Simulation summary

Calculations on monoclinic CaAc<sub>2</sub>VO<sub>6</sub> in #14 with r2SCAN+U yield a Néel temperature of 2.5 K, a mean-field critical temperature of 6.6 K, a Weiss constant θ of -6.0 K, a width of the magnon spectrum of 3.6 meV and a spin-wave velocity along the fastest direction of 2.6 km s⁻¹.

Calculations on rhombohedral LaPdAuIn in #160 with r2SCAN yield an interband part of Im ε(ω) at a photon energy of 0.5 eV of 46, an interband part of Im ε(ω) at a photon energy of 0.75 eV of 46, an interband part of Im ε(ω) at a photon energy of 1 eV of 33, an interband part of Im ε(ω) at a photon energy of 1.25 eV of 21, an interband part of Im ε(ω) at a photon energy of 1.5 eV of 16 and an interband part of Im ε(ω) at a photon energy of 2 eV of 7.8.

With r2SCAN, we obtain for orthorhombic AgPdSbS<sub>3</sub> in #19 an average volume per atom of 22.6 A^3/atom.

Calculations on tetragonal YHfNi<sub>2</sub> in #123 with r2SCAN yield an interband part of Im ε(ω) at a photon energy of 0.5 eV of 44, an interband part of Im ε(ω) at a photon energy of 0.75 eV of 27, an interband part of Im ε(ω) at a photon energy of 1 eV of 22, an interband part of Im ε(ω) at a photon energy of 1.25 eV of 24, an interband part of Im ε(ω) at a photon energy of 1.5 eV of 13 and an interband part of Im ε(ω) at a photon energy of 2 eV of 10.

With r2SCAN, we obtain for orthorhombic La<sub>3</sub>Ru<sub>4</sub>Si<sub>12</sub> in #64 an average La Bader charge of 1.50 e, an average Ru Bader charge of -0.87 e and an average Si Bader charge of -0.08 e.

Calculations on cubic Fe<sub>2</sub>IrGa in #216 with r2SCAN yield a reflectivity at 450 nm of 40 %, a reflectivity at 550 nm of 60 %, a reflectivity at 633 nm of 64 % and a reflectivity at 650 nm of 64 %.

Calculations on rhombohedral CaScAu<sub>4</sub>Zn<sub>2</sub> in #166 with r2SCAN yield an electric field gradient V<sub>zz</sub> at Ca of -0.74 ×10²¹ V/m², an EFG asymmetry (Ca) of 0.00, a modulus of the calcium nuclear quadrupole coupling e²Qq/h of 0.734 MHz, a highest nuclear quadrupole resonance frequency of calcium of 0.157 MHz, an electric field gradient V<sub>zz</sub> at Sc of -0.57 ×10²¹ V/m² and an EFG asymmetry (Sc) of 0.00.

With r2SCAN, we obtain for orthorhombic Cs<sub>2</sub>LiPO<sub>4</sub> in #36 an electron effective mass m<sub>n</sub>* (density of states) of 0.45 m_e, an effective density of states for electrons at T = 300 K of 7.5e+18 cm^-3, an energy distance from the lowest conduction band to the next of 0.74 eV, a hole eff. mass of 6.9 m_e, a DOS effective mass m*<sub>DOS</sub> (holes) of 12 m_e and a N<sub>V</sub> (300 K) of 1.1e+21 cm^-3.

With r2SCAN, we obtain for orthorhombic EuPdCd in #62 an average Eu Bader charge of 1.27 e, an average Pd Bader charge of -1.12 e and an average Cd Bader charge of -0.14 e.

With r2SCAN, we obtain for FeP4 in C2221 an E(VB) − E(VB−1) of 0.36 eV.

With r2SCAN, we obtain for cubic Co<sub>3</sub>Si in #225 a net spin moment of 1.07 μB/atom.

Calculations on trigonal YGaGe in #156 with r2SCAN yield a bulk modulus K of 76 GPa.

With r2SCAN, we obtain for ScZr3Zn6 in P21/m a scandium 3d density of states at the Fermi energy per eV per scandium atom of 0.86, a zirconium 4d density of states at the Fermi energy per eV per zirconium atom of 1.07 and a zinc 3d density of states at the Fermi energy per eV per zinc atom of 0.014.

With r2SCAN, we obtain for rhombohedral Y<sub>8</sub>As<sub>3</sub>PS<sub>4</sub> in #166 an electric field gradient V<sub>zz</sub> at As of 1.51 ×10²¹ V/m², an EFG asymmetry (As) of 0.27, a modulus of the arsenic nuclear quadrupole coupling e²Qq/h of 11.4 MHz, a highest nuclear quadrupole resonance frequency of arsenic of 5.75 MHz, an electric field gradient V<sub>zz</sub> at P of 0.72 ×10²¹ V/m² and an EFG asymmetry (P) of 0.00.

With r2SCAN, we obtain for triclinic La<sub>13</sub>Gd<sub>3</sub>O<sub>24</sub> in #1 an electron occupation of the 4f subshell per gadolinium atom of 7.1, a DOS-weighted average of E − E<sub>VBM</sub> over occupied Gd 4f states of -1.98 eV, an electron occupation of the 2p subshell per oxygen atom of 4.8 and a DOS-weighted average of E − E<sub>VBM</sub> over occupied O 2p states of -1.16 eV.

Calculations on monoclinic CeS<sub>2</sub>Br<sub>2</sub> in #12 with r2SCAN + SOC yield a spin-orbit-induced spin splitting in the valence band of 0.00 meV, a k-linear spin-splitting coefficient of the valence band of 0.00 eV Å, a spin splitting of the conduction band of 0.00 meV and a conduction band spin splitting parameter α<sub>c</sub> of 0.00 eV Å.

Calculations on monoclinic Cs<sub>3</sub>NdTm<sub>2</sub>Se<sub>6</sub> in #12 with r2SCAN+rVV10 yield an a-axis hole effective mass of 0.56 m_e, a hole effective mass along b of 0.56 m_e and an out-of-plane hole effective mass (⊥ ab) of 4.0 m_e.

With r2SCAN+rVV10, we obtain for monoclinic C<sub>12</sub>H<sub>15</sub>NO<sub>5</sub> in #4 an elastic modulus c<sub>11</sub> of 36.0 GPa, an elastic modulus c<sub>12</sub> of 2.9 GPa, an elastic modulus c<sub>13</sub> of 8.1 GPa, an elastic modulus c<sub>22</sub> of 22.5 GPa, an elastic modulus c<sub>23</sub> of 7.3 GPa and an elastic modulus c<sub>33</sub> of 45.9 GPa.

With r2SCAN, we obtain for tetragonal ScHf<sub>2</sub>Ga<sub>9</sub> in #123 a Fermi-level density of states of 0.29 per eV per atom.

Calculations on γ-Fe<sub>2</sub>WO<sub>6</sub> with r2SCAN+U yield an elastic modulus c<sub>11</sub> of 289 GPa, an elastic modulus c<sub>12</sub> of 157 GPa, an elastic modulus c<sub>13</sub> of 155 GPa, an elastic modulus c<sub>22</sub> of 315 GPa, an elastic modulus c<sub>23</sub> of 142 GPa and an elastic modulus c<sub>33</sub> of 348 GPa.

With r2SCAN, we obtain for tetragonal BaCu<sub>2</sub>O<sub>4</sub> in #88 a B/G ratio of 3.63, a longitudinal sound velocity of 5.18 km s⁻¹, a shear wave velocity of 2.33 km s⁻¹, an average acoustic velocity of 2.62 km s⁻¹, a Debye temperature of 330 K and a lower limit of lattice thermal conductivity of 0.98 W m⁻¹ K⁻¹.

Calculations on antiperovskite Mn<sub>3</sub>IrN with r2SCAN yield an electron occupation of the 3d subshell per manganese atom of 5.5, a band center ε_3d − E<sub>F</sub> of occupied Mn states of -3.12 eV, an electron occupation of the 5d subshell per iridium atom of 8.2, a band center ε_5d − E<sub>F</sub> of occupied Ir states of -2.53 eV, an electron occupation of the 2p subshell per nitrogen atom of 4.4 and a band center ε_2p − E<sub>F</sub> of occupied N states of -6.27 eV.

Calculations on tetragonal AgMg<sub>2</sub>AlSe<sub>4</sub> in #121 with GW (G₀W₀@r2SCAN) yield a calculated min. direct gap of 3.51 eV, a Z(VBM) of 0.78, a quasiparticle renormalization factor Z at the CBM of 0.82, a calculated E<sub>gap</sub> with SO coupling of 3.43 eV and a calculated lowest direct bandgap including spin-orbit interaction of 3.46 eV.

Calculations on monoclinic CaMg<sub>5</sub>Se<sub>6</sub> in #12 with r2SCAN yield a B/G ratio of 1.49, a longitudinal sound velocity of 5.39 km s⁻¹, a shear wave velocity of 3.21 km s⁻¹, an average acoustic velocity of 3.56 km s⁻¹, a Debye temperature of 381 K and a lower limit of lattice thermal conductivity of 0.85 W m⁻¹ K⁻¹.